Calculated properties

crystal  symmetry  method  result
Al5In3N4P4  Cm  PBE  mass per unit volume 4.048 g/cm3; average nearest-neighbor distance ⟨dNN⟩ 2.109 Å; unit-cell edge length a 12.09 Å; length of lattice vector b 7.087 Å; cell parameter along the c axis 8.646 Å; angle between the a and c axes of the conventional cell 133.1 degrees
Ga8Te4Se3S  No. 156  PBE+D3(BJ)  mass per unit volume 5.172 g/cm3; average nearest-neighbor distance ⟨dNN⟩ 2.504 Å; unit-cell edge length a 3.913 Å; cell parameter along the c axis 32.37 Å; average distance from Se to its 3 nearest neighbors 2.519 Å; average distance from S to its 3 nearest neighbors 2.441 Å
CuNi5O8  No. 216  PBEsol  mass per unit volume 6.184 g/cm3; average nearest-neighbor distance ⟨dNN⟩ 1.907 Å; unit-cell edge length a 8.046 Å; average distance from Ni to its 4 nearest neighbors 1.912 Å; average distance from Cu to its 4 nearest neighbors 1.925 Å
Sr3Zr2NbO9  No. 164  PBE  mass per unit volume 5.341 g/cm3; average nearest-neighbor distance ⟨dNN⟩ 2.219 Å; unit-cell edge length a 5.849 Å; cell parameter along the c axis 7.160 Å; average distance from Nb to its 6 nearest neighbors 2.021 Å; average distance from Zr to its 6 nearest neighbors 2.091 Å
Ba3Sr2CdO6  Pmmm  PBEsol  mass per unit volume 6.024 g/cm3; average nearest-neighbor distance ⟨dNN⟩ 2.602 Å; unit-cell edge length a 3.737 Å; length of lattice vector b 5.276 Å; cell parameter along the c axis 11.12 Å; average distance from Sr to its 6 nearest neighbors 2.661 Å
K2Al2ZrO6  R-3m  PBE  mass per unit volume 3.005 g/cm3; average nearest-neighbor distance ⟨dNN⟩ 1.952 Å; unit-cell edge length a 5.855 Å; cell parameter along the c axis 17.83 Å; average distance from Al to its 3 nearest neighbors 1.704 Å
Al4AsP3  No. 215  PBEsol  mass per unit volume 2.722 g/cm3; average nearest-neighbor distance ⟨dNN⟩ 2.384 Å; unit-cell edge length a 5.520 Å; average distance from P to its 4 nearest neighbors 2.377 Å; average distance from As to its 4 nearest neighbors 2.430 Å
Ba2Mg4PbSb3  No. 115  PBEsol  mass per unit volume 5.317 g/cm3; average nearest-neighbor distance ⟨dNN⟩ 3.031 Å; unit-cell edge length a 5.187 Å; cell parameter along the c axis 10.96 Å; average distance from Pb to its 4 nearest neighbors 2.900 Å; average distance from Sb to its 4 nearest neighbors 2.902 Å
Pt6Se5STe6  No. 157  r2SCAN+D3(BJ)  mass per unit volume 9.800 g/cm3; average nearest-neighbor distance ⟨dNN⟩ 2.590 Å; unit-cell edge length a 6.736 Å; cell parameter along the c axis 10.19 Å; average distance from S to its 3 nearest neighbors 2.469 Å; average distance from Se to its 3 nearest neighbors 2.559 Å
Al6Ga2P7N  Cm  PBE  mass per unit volume 2.860 g/cm3; average nearest-neighbor distance ⟨dNN⟩ 2.236 Å; unit-cell edge length a 13.16 Å; length of lattice vector b 7.575 Å; cell parameter along the c axis 6.199 Å; angle between the a and c axes of the conventional cell 90.13 degrees
Y2Sc3Al2InN8  Pmm2  PBE  mass per unit volume 5.185 g/cm3; average nearest-neighbor distance ⟨dNN⟩ 2.201 Å; unit-cell edge length a 3.187 Å; length of lattice vector b 4.661 Å; cell parameter along the c axis 12.80 Å; average distance from In to its 6 nearest neighbors 2.338 Å
Zr5TiV2C4N4  No. 10  PBE  mass per unit volume 6.532 g/cm3; average nearest-neighbor distance ⟨dNN⟩ 2.203 Å; unit-cell edge length a 5.509 Å; length of lattice vector b 3.183 Å; cell parameter along the c axis 10.46 Å; angle between the a and c axes of the conventional cell 100.1 degrees